DFT results

Compound	Space group	Method	Cell volume per atom [Å^3/atom]
vanadium palladium nitride (V3PdN)	Pm-3m	r2SCAN	12.3